formula; symmetry; case; method; remark; result
NdAlH6; R-3m; -; optB86b-vdW+U; -; net magnetization 0.37 Bohr magnetons per atom
YSc2Te4; -; (001) slab, about 13 Å thick, orientation given in the ordered crystal's axes, with sulfur in place of the outermost tellurium; HSE12s; -; N(E) within ~0.2 eV of EF 0.491 states/eV per atom
PdSnSe3; P21/m; -; rVV10; -; ΔEf -0.30 eV/atom
MgSn7O8; Amm2; isolated sheet, 1 monolayer; sX-LDA; -; computed band-gap energy 3.12 eV
Pb3SnSe3Te; P4mm; (110) surface plane, d_slab = 15.7 Å; r²SCAN; -; "avg. NN distance rNN 2.889 angstrom; distance between the top and bottom atomic planes of the slab 12.54 angstrom; smallest interatomic separation 2.741 angstrom"
TaNbNiSi2; Cm; -; MACE-MPA-0 (machine-learned potential); -; "shear modulus (VRH average) 128.7 GPa; Young's modulus (Voigt–Reuss–Hill average) 324.0 GPa; formation energy referenced to the Immm phases of Nb2NiSi2 and Ta2NiSi2 3.873 meV atom⁻¹; Hill-averaged Poisson ratio 0.259; longitudinal acoustic velocity (polycrystalline average) 6.565 km/s; isotropic aggregate VS 3.746 km/s"
RuRh2Ga3; P-3m1; Au-for-Ru substitution, 16.7% Au substitution; HSE06; -; N(E) within ~0.4 eV of EF 0.153 states/eV per atom
Cs2MgI4; I4/mmm; (100) surface plane, d_slab = 5.8 Å; GGA-PBEsol; -; γ_surf 0.09 J/m²
weberite-type Ag2Te2O7; -; vanadium-for-Te substitution (site 2 of 2), 1-in-8 replacement; r²SCAN+SOC; -; N(E) within ~0.4 eV of EF 0.340 states/eV per atom
SrRh2Zn2; I4/mmm; -; MVS; -; N(E) within ~0.2 eV of EF 0.402 states/eV per atom
Cd3SeTe2; Cm; neutral Cd vacancy (site 4 of 6), pure-element reservoirs, 36-atom supercell; rev-vdW-DF2; doubtful: it includes the strain energy of another functional's geometry; formation energy E_f 2.49 eV
Pb2CdSSe2; Imm2; -; HSE12s; doubtful; CBM effective mass 0.18 m0
Ba2ZrTaO6; Fm-3m; -; GGA-PBEsol; -; ΔEf -3.19 eV/atom
La6SnP2Se3; P-1; neutral Se self-interstitial, pure-element reservoirs, 36-atom supercell; AM05; doubtful: it includes the strain energy of another functional's geometry; formation energy E_f -0.40 eV
Mo3W5Cr; Imm2; -; PET-OMat-S (machine-learned potential); -; "isotropic aggregate VS 2.917 km/s; θD^el 388.4 K"
CaLa2Pd2; P4/mbm; -; WC; doubtful: it includes the strain energy of another functional's geometry; ΔEf -0.64 eV/atom
La3FeAl3Si2; P-62m; (10-10) surface, 6.1 Å film; HSE06; -; "N(E) within ~0.2 eV of EF 0.391 states/eV per atom; degree of spin polarisation around EF -32.62 %; maximum spin magnetic moment on a single atom 3.052 μ_B"
Mn3Co4Ni5; Amm2; neutral Mn-on-Co antisite defect (next to 2 Co, 4 Mn and 6 Ni), simulation box of 24 atoms; GGA-PBEsol; doubtful; "average outward breathing displacement of the defect's nearest neighbours 0.005 angstrom; maximum change in position of a host atom 0.015 angstrom"
trigonal BaSi2; P-3m1; Na substituting for Ba, 16.7% Na; GGA-PBEsol; -; N(E) within ~0.4 eV of EF 0.317 states/eV per atom
Y2ScN3; Immm; (010) surface plane, d_slab = 4.8 Å; r²SCAN; -; computed band-gap energy 0.99 eV
ZrTa7C4; P3m1; -; HSE06; doubtful; formation energy referenced to the P-3m1 phases of Zr2C and Ta2C 12.93 meV atom⁻¹
HfTa5C6; P-3m1; W-for-Hf substitution, 1-in-4 replacement; r²SCAN; doubtful; substitutional energy 2.79 eV
CaZn3Al; I4mm; (100) surface plane, d_slab = 8.3 Å; r²SCAN; -; N(E) within ~0.2 eV of EF 0.465 states/eV per atom
SrBeAsH; P3m1; -; GGA-PBEsol; -; "orientationally averaged effective hole mass (harmonic average) 0.761 m0; shear modulus (VRH average) 52.35 GPa; Young's modulus (Voigt–Reuss–Hill average) 123.1 GPa; C11 154.4 GPa; C12 31.51 GPa"